Simulation summary

[r2SCAN+rVV10] Ba4In2O7 (Cmcm, no. 63): m_h* (DOS) = 10 m_e, effective DOS N_v (T = 300 K) = 8e+20 cm⁻³, ΔE(VB1–VB2) = 0.00 eV
[r2SCAN+rVV10] Cu2ZrSe3 (P21/m): m_h* (DOS) = 2.4 m_e, effective DOS N_v (T = 300 K) = 9.6e+19 cm⁻³, ΔE(VB1–VB2) = 0.41 eV
[r2SCAN+rVV10] C12H14CdCl4N2 (P2_1/c, no. 14): m_h* (DOS) = 14 m_e, effective DOS N_v (T = 300 K) = 1.3e+21 cm⁻³, ΔE(VB1–VB2) = 0.00 eV
[r2SCAN+U+rVV10] Mo3SeCl7 (Cm): m_h* (DOS) = 13 m_e, effective DOS N_v (T = 300 K) = 1.2e+21 cm⁻³, spacing between the uppermost valence band and the next one of like spin = 0.03 eV
[r2SCAN+U+rVV10] Ni5(TeO3)4Br2 (C2/c, no. 15): m_h* (DOS) = 3.1 m_e, effective DOS N_v (T = 300 K) = 1.4e+20 cm⁻³, spacing between the uppermost valence band and the next one of like spin = 0.01 eV
[r2SCAN+rVV10] NaInSn2F8 (P2/m, no. 10): m_h* (DOS) = 7.5 m_e, effective DOS N_v (T = 300 K) = 5.2e+20 cm⁻³, ΔE(VB1–VB2) = 0.05 eV
[r2SCAN+U+rVV10] InCrCl6 (C2, no. 5): m_h* (DOS) = 10 m_e, effective DOS N_v (T = 300 K) = 8.4e+20 cm⁻³, spacing between the uppermost valence band and the next one of like spin = 0.03 eV
[r2SCAN+U+rVV10] PaTiBr6 (C2/m, no. 12): m_h* (DOS) = 19 m_e, effective DOS N_v (T = 300 K) = 2.1e+21 cm⁻³, spacing between the uppermost valence band and the next one of like spin = 0.36 eV, separation of the valence-band edges of the two spin channels = 2.18 eV
[r2SCAN+rVV10] NpSe2Br2 (C2/m, no. 12): m_h* (DOS) = 7.3 m_e, effective DOS N_v (T = 300 K) = 4.9e+20 cm⁻³, spacing between the uppermost valence band and the next one of like spin = 0.01 eV
[r2SCAN+U+rVV10] NH4V(HPO3)2 (Cmc2_1, no. 36): m_h* (DOS) = 10 m_e, effective DOS N_v (T = 300 K) = 8.1e+20 cm⁻³, spacing between the uppermost valence band and the next one of like spin = 0.00 eV
[r2SCAN+rVV10] LaI2Cl (Cmcm, no. 63): m_h* (DOS) = 4.1 m_e, effective DOS N_v (T = 300 K) = 2.1e+20 cm⁻³, ΔE(VB1–VB2) = 0.04 eV
[r2SCAN+rVV10] PdSeO3 (palladium(II) selenite) (P2_1/m, no. 11): m_h* (DOS) = 2.7 m_e, effective DOS N_v (T = 300 K) = 1.1e+20 cm⁻³, ΔE(VB1–VB2) = 0.70 eV
[r2SCAN+rVV10] SrH2Cl2 (C2/m, no. 12): m_h* (DOS) = 4.9 m_e, effective DOS N_v (T = 300 K) = 2.7e+20 cm⁻³, ΔE(VB1–VB2) = 0.22 eV
[r2SCAN+rVV10] PdSeICl (P-1, no. 2): m_h* (DOS) = 1.8 m_e, effective DOS N_v (T = 300 K) = 6.2e+19 cm⁻³, ΔE(VB1–VB2) = 0.33 eV
[r2SCAN+rVV10] PbC10N2H8Br2 (C2/m, no. 12): m_h* (DOS) = 4.9 m_e, effective DOS N_v (T = 300 K) = 2.7e+20 cm⁻³, ΔE(VB1–VB2) = 0.92 eV
[r2SCAN+rVV10] LiAu2Br5 (P1, no. 1): m_h* (DOS) = 3.8 m_e, effective DOS N_v (T = 300 K) = 1.9e+20 cm⁻³, ΔE(VB1–VB2) = 0.38 eV